Simulation summary

r²SCAN run on monoclinic wolframite scandium niobate, neutral O vacancy (V_O) finished: total magnetic moment change ΔM upon vacancy formation = 0.00 Bohr magnetons
r²SCAN run on zircon-type scandium arsenate [I41/amd, tetragonal], neutral Sc vacancy (V_Sc) finished: total magnetic moment change ΔM upon vacancy formation = 1 Bohr magnetons
r²SCAN run on ErMgAu [P-62m], neutral Mg vacancy (remark: 4f moments left out) finished: total magnetic moment change ΔM upon vacancy formation = 0.00 Bohr magnetons
r²SCAN run on Ag2PbS3 [Cmc21, orthorhombic], neutral Ag vacancy (V_Ag) finished: total magnetic moment change ΔM upon vacancy formation = 0.00 Bohr magnetons
r²SCAN run on lanthanum titanium oxynitride [I212121, orthorhombic], neutral N vacancy (V_N) finished: total magnetic moment change ΔM upon vacancy formation = 0.00 Bohr magnetons
r²SCAN run on PbGeO3 [R-3], neutral Ge vacancy finished: total magnetic moment change ΔM upon vacancy formation = 0.00 Bohr magnetons
r²SCAN+rVV10 run on alpha-manganese sulfide, neutral Mn vacancy (V_Mn) finished: total magnetic moment change ΔM upon vacancy formation = 3.05 Bohr magnetons
r²SCAN run on LaAu2Si2 [I4/mmm, tetragonal], neutral La vacancy (V_La) finished: total magnetic moment change ΔM upon vacancy formation = 0.00 Bohr magnetons
r²SCAN run on ZnTi3N2 [P63/mmc], neutral N vacancy finished: total magnetic moment change ΔM upon vacancy formation = 0.00 Bohr magnetons
r²SCAN run on Ca2Pt2Si [Fdd2, orthorhombic], neutral Ca vacancy (V_Ca) finished: total magnetic moment change ΔM upon vacancy formation = 0.00 Bohr magnetons
r²SCAN run on Cu2SnSe2S [Cmc21, orthorhombic], neutral Se vacancy (V_Se) finished: total magnetic moment change ΔM upon vacancy formation = 0.00 Bohr magnetons
r²SCAN+U run on Sc7V9O24 [P1, triclinic], neutral vanadium vacancy (Vac_V) finished: total magnetic moment change ΔM upon vacancy formation = -5 Bohr magnetons